MgCO3 [P321] by r2SCAN meta-GGA → mean Bader charge (Mg) 1.78 e, mean Bader charge (C) 2.39 e, mean Bader charge (O) -1.39 e
Rb4AgI2Br [P2/m] by r2SCAN+rVV10 → mean Bader charge (Rb) 0.81 e, mean Bader charge (Ag) -0.73 e, mean Bader charge (I) -0.82 e, mean Bader charge (Br) -0.85 e
orthorhombic Au3Y [Pmmn] by r2SCAN meta-GGA → mean Bader charge (Y) 1.85 e, mean Bader charge (Au) -0.62 e
tetragonal Al4Cu9La [I4/mcm] by r2SCAN meta-GGA → mean Bader charge (La) 1.56 e, mean Bader charge (Cu) -0.80 e, mean Bader charge (Al) 1.42 e
orthorhombic Ag3PtLa2 [Pmm2] by r2SCAN meta-GGA → mean Bader charge (La) 1.55 e, mean Bader charge (Pt) -1.31 e, mean Bader charge (Ag) -0.60 e
orthorhombic Sn2Ir2La7 [Imm2] by r2SCAN meta-GGA → mean Bader charge (La) 1.15 e, mean Bader charge (Ir) -2.14 e, mean Bader charge (Sn) -1.89 e
triclinic GaFeSc4 [P-1] by r2SCAN meta-GGA → mean Bader charge (Sc) 1.18 e, mean Bader charge (Fe) -2.30 e, mean Bader charge (Ga) -2.41 e
monoclinic SrVAs2O8 [C2/m] by r2SCAN+U → mean Bader charge (Sr) 1.72 e, mean Bader charge (V) 2.30 e, mean Bader charge (As) 2.84 e, mean Bader charge (O) -1.21 e
rhombohedral Sn3Au2Pd [R-3c] by r2SCAN meta-GGA → mean Bader charge (Pd) -0.56 e, mean Bader charge (Au) -0.74 e, mean Bader charge (Sn) 0.68 e
Co5Ni2Rh2 [P-1] by r2SCAN meta-GGA → mean Bader charge (Co) 0.20 e, mean Bader charge (Ni) -0.09 e, mean Bader charge (Rh) -0.42 e
NaTlZnCl4 [P21/m] by r2SCAN+rVV10 → mean Bader charge (Na) 0.89 e, mean Bader charge (Tl) 0.79 e, mean Bader charge (Zn) 1.14 e, mean Bader charge (Cl) -0.71 e
orthorhombic BiHf5 [Cmmm] by r2SCAN meta-GGA → mean Bader charge (Hf) 0.28 e, mean Bader charge (Bi) -1.40 e
orthorhombic Ir2LaSi [Cmcm] by r2SCAN meta-GGA → mean Bader charge (La) 1.63 e, mean Bader charge (Ir) -1.40 e, mean Bader charge (Si) 1.17 e
orthorhombic ZnPd2Ba2 [Immm] by r2SCAN meta-GGA → mean Bader charge (Ba) 1.11 e, mean Bader charge (Pd) -1.03 e, mean Bader charge (Zn) -0.17 e
Ba2Pd4InGe3 [P-4m2] by r2SCAN meta-GGA → mean Bader charge (Ba) 1.27 e, mean Bader charge (Pd) -0.67 e, mean Bader charge (In) 0.38 e, mean Bader charge (Ge) -0.09 e
triclinic C11H14ClNO3S [P-1] by r2SCAN+rVV10 → mean Bader charge (C) 0.12 e, mean Bader charge (H) 0.08 e, mean Bader charge (O) -1.33 e, mean Bader charge (N) -1.45 e, mean Bader charge (S) 3.18 e, mean Bader charge (Cl) -0.22 e
orthorhombic MnCaBa2N4 [Pbca] by r2SCAN meta-GGA → mean Bader charge (Ba) 1.41 e, mean Bader charge (Ca) 1.47 e, mean Bader charge (Mn) 1.55 e, mean Bader charge (N) -1.46 e
tetragonal Ag3Mg2Ca [P4/mmm] by r2SCAN meta-GGA → mean Bader charge (Ca) 1.33 e, mean Bader charge (Mg) 1.53 e, mean Bader charge (Ag) -1.46 e
tetragonal ordered Fe2NiGe0.5Si0.5 [P-4m2] by r2SCAN meta-GGA → mean Bader charge (Fe) 0.20 e, mean Bader charge (Ni) -0.31 e, mean Bader charge (Ge) -0.18 e, mean Bader charge (Si) 0.01 e
tetragonal SnInPt2Sr [P4/nmm] by r2SCAN meta-GGA → mean Bader charge (Sr) 1.46 e, mean Bader charge (Pt) -1.26 e, mean Bader charge (In) 0.48 e, mean Bader charge (Sn) 0.57 e
monoclinic RbYN4H8 [C2/c] by r2SCAN meta-GGA → mean Bader charge (Rb) 0.84 e, mean Bader charge (Y) 2.22 e, mean Bader charge (N) -1.39 e, mean Bader charge (H) 0.31 e
TaNi2TeSe2 [P21/m] by r2SCAN+rVV10 → mean Bader charge (Ni) -0.01 e, mean Bader charge (Ta) 1.56 e, mean Bader charge (Te) -0.30 e, mean Bader charge (Se) -0.62 e
MnV2Te4 [C2/m] by r2SCAN meta-GGA → mean Bader charge (Mn) 1.00 e, mean Bader charge (V) 1.13 e, mean Bader charge (Te) -0.82 e
Pd2Si [Pnma] by r2SCAN meta-GGA → mean Bader charge (Pd) -0.42 e, mean Bader charge (Si) 0.85 e